Ca2TiGeN4 (I-4), -3% biaxial strain in the (001) plane
functional: DFT (PBE)
strain energy per atom: 7.053 meV per atom
mean biaxial stress (tension positive): -2.274 GPa

h-BN (P63/mmc), +0.75% biaxial strain in the (0001) plane
functional: rev-vdW-DF2
strain energy per atom: 3.193 meV per atom
mean biaxial stress (tension positive): 7.815 GPa

rock-salt LaAs (Fm-3m), -3.6% biaxial strain in the (001) plane
functional: CHGNet 0.3.0 (machine-learned potential)
strain energy per atom: 22.38 meV per atom
mean biaxial stress (tension positive): -3.971 GPa

rhombohedral cesium platinum selenide (CsPt₂Se₃) (R3̄m), +2% isotropic strain within the (101̄0) plane
functional: PET-OMat-S (machine-learned potential)
strain energy per atom: 3.428 meV per atom
mean biaxial stress (tension positive): 0.888 GPa

orthorhombic platinum nickel silicide (PtNiSi₂) (Pmc2₁), -0.75% isotropic strain within the (001) plane
functional: RPBE
remark: doubtful: it includes the strain energy of another functional's geometry
strain energy per atom: 3.388 meV per atom

monoclinic sodium iron oxide (NaFeO₂) (C2/m), -0.5% isotropic strain within the (100) plane
functional: SevenNet-0+D3(BJ) (machine-learned potential)
strain energy per atom: 0.361 meV per atom
mean biaxial stress (tension positive): -1.076 GPa

monoclinic hafnium zirconium niobium nitride (Hf₂ZrNbN₄) (P2/m), (001) in-plane biaxial strain of +2.4%, no out-of-plane cell relaxation
functional: SevenNet-0 (machine-learned potential)
strain energy per atom: 24.35 meV per atom
mean biaxial stress (tension positive): 13.29 GPa

monoclinic LuCsS₂O₈ (C2/m), +1% isotropic strain within the (100) plane
functional: DFT (PBE)
strain energy per atom: 0.271 meV per atom
mean biaxial stress (tension positive): 0.515 GPa